Computed values

At the r2SCAN molecular dynamics level, the recoil ejection of F from the surface of Si(100)-2×1 passivated with one OH/H pair per dimer, OH aligned along one side of the row, after OH-to-F exchange at 2.5 nm⁻² (single trajectory, F bonded to 1 surface Si atom and 0.60 Å lower than the highest atom, given 6.895 eV of kinetic energy along the outward normal, 1.18 nm² supercell, T = 0 K) shows a fluorine height increase Δh at 6.72 fs of 0.53 Å, a fluorine height increase Δh at 14.71 fs of 1.06 Å, a fluorine height increase Δh at 23.71 fs of 1.55 Å, a fluorine height increase Δh at 34.21 fs of 2.01 Å, a fluorine height increase Δh at 47.71 fs of 2.51 Å and a fluorine height increase Δh at 62.71 fs of 3.01 Å.

According to r2SCAN meta-GGA, an O atom (bonded to 1 In, 1 Ga and 1 Zn; 2.75 Å from the defect) at interstitial H (charge +1; as a hydroxyl; nearest metals In at 2.6 Å, Ga at 2.6 Å, In at 3.0 Å, Ga at 3.0 Å and Zn at 3.5 Å) in InGaZnO4 (amorphous, low density, 5.53 g/cm³) (remark: such values missed their lab check; a learned potential made the glass; includes a lasting rearrangement of the glass) has a ¹⁷O quadrupole coupling constant (C_Q) of 5.02 MHz and an asymmetry parameter of the nuclear quadrupole interaction of 0.20.